hafnium zirconate (HfZrO₄) (Cmmm), point defect Sc_Hf / DFT-HSE06 (remark: a lower state may be missing; a further charge may be stable; not checked against measurements) / highest stable charge 1 e / lowest stable charge -1 e
gas-phase reaction MoCl5 + cyclo[OSiH2OSiH2] → Mo(OSiH2OSiH2Cl)Cl4, second reactant: a molecular model of a siloxane ring of two Si; surface modeled: silica / r²SCAN-D4//ωB97X-D3(BJ) (remark: not checked against measurements) / activation enthalpy at 298 K (from separated reactants, doublet path) -39.3 kJ/mol
reaction Cu(cyclo[CCH2CH2CHCHCH2CH2CH])(hfac)* → Cu(hfac)* + cyclo[CCH2CH2CHCHCH2CH2CH]* on Al-terminated θ-CuAl2(001), hfac: hexafluoroacetylacetonate / rev-vdW-DF2 (remark: this method puts whole depositions too far uphill; the surface itself rearranges) / reaction energy (each species adsorbed separately) -0.54 eV
gallium mononitride (GaN), point defect Fᵢ, net spin 1 μB at charge 0 and 0 μB at charge -1 / DFT-r2SCAN (remark: one charge is never the lowest (negative U)) / mass-weighted displacement ΔQ between the charge states (0/-1) 5.56 amu^½ Å / largest displacement of an atom between the charge states (0/-1) 0.53 Å
indium monoarsenide (InAs) (F-43m), slip by 1/2[1-10] on the (111) plane, in the shuffle set / PBEsol on r²SCAN geometries (remark: not checked against measurements) / unstable stacking fault energy (also relaxed sideways) 660 mJ/m²
surface reaction AlH(CH₃)₂* → Al(CH₃)₂* + H* on the Al-terminated γ-TiAl(110) surface / optB88-vdW//rev-vdW-DF2 (remark: this method puts whole depositions too far uphill) / reaction energy (each species adsorbed separately) -0.24 eV
gaseous RhF6, name: rhodium hexafluoride / ωB97X-D3(BJ) / Rh-F distance (center to ligand) 1.812 Å / smallest F-Rh-F angle 90 degrees / largest F-Rh-F angle 180 degrees
bare TiN(100), surface Ti atom (bonded to 5 N, and to O of the adsorbate; level with the adsorbate-free surface's top heavy atom; one of 2 alike) beside reacted EtCOOH (split into C3H5O2 (on Ti) and H (on Ti)), coverage 0.86 per nm² / RPBE ΔSCF on r²SCAN+rVV10 geometries (remark: its lab check passed, but had no case like this; its calibration, in a metal, may not carry over; other products may be lower) / core-level Ti 2p3/2 binding energy (from the Fermi level, calibrated to one measured line) 455.10 eV